First-principles data

Formula, Symmetry, Theory, Remark, Result
monoclinic C9H3Cl2NO2S, C2/c, r2SCAN+rVV10, -, nitrogen 2p occupation number per atom 3.3; mean energy of the filled nitrogen 2p states measured from the valence band edge -4.27 eV; sulfur 3p occupation number per atom 3.7; mean energy of the filled sulfur 3p states measured from the valence band edge -3.74 eV; chlorine 3p occupation number per atom 5.0; mean energy of the filled chlorine 3p states measured from the valence band edge -3.95 eV
tetragonal Pd2Nb, I4/mmm, r²SCAN, -, shear modulus G 49.8 GPa; tensile modulus 138 GPa; Poisson's ratio 0.39; theoretical density 10.6 g/cm³; bulk modulus of elasticity 208 GPa; universal anisotropy index A^U 12
La2Pt6Zn, P-3m1, r²SCAN, -, average volume per atom 19.0 Å^3/atom
trigonal HfPt2O6, P-31m, r²SCAN, -, conduction-band density-of-states effective mass 2.6 m_e; effective conduction band density of states (300 K) 1e+20 cm⁻³; ΔE to next CB 0.00 eV; hole effective mass 3.5 m_e; m_h* (DOS) 12 m_e; effective DOS N_v (T = 300 K) 1e+21 cm⁻³
tetragonal CaTe2, I4/mcm, r2SCAN+rVV10, -, calcium electric field gradient (V_zz) 0.25 ×10²¹ V/m²; Ca-site field-gradient asymmetry parameter 0.00; modulus of the calcium nuclear quadrupole coupling e²Qq/h 0.251 MHz; highest zero-field quadrupole resonance frequency of the Ca nuclei 0.054 MHz; tellurium electric field gradient (V_zz) 73.3 ×10²¹ V/m²; Te-site field-gradient asymmetry parameter 0.17
tetragonal SnMgSc, P4/nmm, r²SCAN, -, formation enthalpy -0.45 eV per atom
TiTa6W5, Immm, r²SCAN, -, N(E_F) including spin-orbit coupling 0.80 per eV per atom; cohesive energy per atom with spin-orbit coupling (SOC) 7.39 eV per atom
monoclinic Y4Si7, C2/m, r²SCAN, -, maximum ρλ over the transport axes 34.2 ×10⁻¹⁶ Ω m²
Mg3Pd4Ga7, C2/m, r²SCAN, -, avg. Bader charge (Mg) 1.57 e; avg. Bader charge (Pd) -1.22 e; avg. Bader charge (Ga) 0.03 e
triclinic C10H17NO, P-1, r2SCAN+rVV10 shifted to the HSE06 gap, -, principal refractive index at 589 nm (axis inclined 32° to c) 1.58; index of refraction at 589 nm along a principal axis tilted 20° from b 1.65; principal refractive index at 589 nm (30° from a) 1.98
rhombohedral GaGeSe, R-3m, r2SCAN+rVV10 shifted to the HSE06 gap, -, refractive index for 589 nm light polarised normal to the c axis 3.33; RI at 589 nm (along c) 3.31
KGe2V3O9, P63/mmc, r2SCAN+U shifted to the HSE06 gap, -, "E_onset (direct absorption, α = 1/μm) 3.05 eV; computed absorption onset relative to the band gap 0.03 eV; E_onset (direct absorption, α = 10/μm) 3.07 eV; α_direct at λ = 589 nm 0.00 per μm; ideal solar cell efficiency η (thickness L = 0.5 μm, direct absorption) 3.9 %"
Ba2CuZn2, C2/m, r²SCAN, -, shear modulus G 7.9 GPa; tensile modulus 21.6 GPa; Poisson's ratio 0.36; theoretical density 5.18 g/cm³; bulk modulus of elasticity 25.4 GPa; universal anisotropy index A^U 0.29
CsMg4Sb2As, P4/mmm, HSE, -, computed bandgap energy 1.42 eV
trigonal PuMgKCl6, P-31c, r2SCAN+U, -, net magnetic moment μ 0.56 μ_B/atom
KLiNpBr5, C2/c, r2SCAN+rVV10, -, net magnetic moment μ 0.50 μ_B/atom
tetragonal Sn2Cu2Th, P4/nmm, r²SCAN, -, average volume per atom 20.8 Å^3/atom
tetragonal AlIr5Y2B2, P4/mbm, r²SCAN, -, unscreened free-electron (Drude) plasma energy 2.17 eV; minimum unscreened ħω_p over polarizations 1.77 eV; lowest plasmon energy 19.83 eV; fraction of incident sunlight absorbed by an opaque specimen 50 %; daylight transmission at 10 nm thickness 22 %; spectral width of the hyperbolic regime 0.26 eV
Ti2RhPdGa2, P-6m2, r²SCAN, -, elastic constant C11 288 GPa; elastic constant C12 146 GPa; elastic constant C13 99.7 GPa; elastic constant C33 238 GPa; elastic constant C44 25.5 GPa
triclinic MgCuP2O7, P-1, r2SCAN+U, -, copper electric field gradient (V_zz) -17.4 ×10²¹ V/m²; Cu-site field-gradient asymmetry parameter 0.10; modulus of the copper nuclear quadrupole coupling e²Qq/h 92.3 MHz; highest zero-field quadrupole resonance frequency of the Cu nuclei 46.2 MHz; magnesium electric field gradient (V_zz) 1.98 ×10²¹ V/m²; Mg-site field-gradient asymmetry parameter 0.27
monoclinic AmI3O9, P2_1/c, r²SCAN, -, magnitude of the Am spin magnetic moment with spin-orbit coupling 5.29 μ_B; total spin magnetic moment with spin-orbit coupling 5.83 μB per formula unit
MnPd2Cu, Fm-3m, r²SCAN, -, avg. Bader charge (Mn) 0.92 e; avg. Bader charge (Pd) -0.53 e; avg. Bader charge (Cu) 0.15 e
monoclinic RuAg2F6, C2/m, r²SCAN, -, effective mass of holes in the b direction 5.5 m_e; hole effective mass along a direction 14° from [101] 7.3 m_e; hole effective mass along a direction 5° from [10−1] 20 m_e
orthorhombic PbKBrF2, Cmcm, r²SCAN, -, m_e* 1.00 m_e
monoclinic CoPrC2, Cc, r²SCAN, -, compression modulus 165 GPa
monoclinic AuAg2La8, C2/m, r²SCAN, -, "Drude plasma frequency 2.32 eV; √⟨v_F²⟩ 2.61 ×10⁵ m/s; product of resistivity and mean free path 26.0 ×10⁻¹⁶ Ω m²; lowest plasma frequency ω_p 2.03 eV; ω_p,max 2.64 eV; resistivity scaling figure of merit ρλ for the best axis 21.9 ×10⁻¹⁶ Ω m²"
orthorhombic Cu2PtY6, Immm, r²SCAN, -, σ_abs/V for a small spherical nanoparticle in water at λ = 400–700 nm 22 μm²/μm³; σ_abs/V for a small spherical nanoparticle in water at λ = 700–1350 nm 5.2 μm²/μm³
monoclinic Ho(CH3ON)2(HCO2)3, C2, r²SCAN, 4f levels left out, E_above_hull 121 meV per atom; theoretical density 2.66 g/cm³
monoclinic CrLi2Cl4, C2/c, r2SCAN+U, -, highest spin moment in any atom-centred sphere 3.46 μ_B; splitting between spin-up and spin-down bands averaged over the top 1 eV of filled states 0.008 eV; mean spin-splitting energy over the first 1 eV of the unoccupied bands 0.005 eV; stabilization energy of the best altermagnetic state over the best competing magnetic state 0.1 meV per magnetic atom
Y3Ni2Sn4, C2/m, r²SCAN, -, "optical dielectric constant (real part, 633 nm) 6.4; imaginary part of the relative permittivity at 633 nm 14"
ZrNi6Si4, P-6m2, r²SCAN, -, "optical dielectric constant (real part, 633 nm) 4.6; imaginary part of the relative permittivity at 633 nm 19"
orthorhombic PtMgSc, Pnma, r²SCAN, -, modulus of the magnesium nuclear quadrupole coupling e²Qq/h 5.49 MHz; highest zero-field quadrupole resonance frequency of the Mg nuclei 1.63 MHz